{"compound": "MgV2O6", "space_group": "C2/m", "method": "r2SCAN meta-GGA", "hole mass (along b) [m_e]": 3.7, "hole mass (at 15° from the normal to the ab plane) [m_e]": 4.6, "hole mass (at 15° from a) [m_e]": 7.7}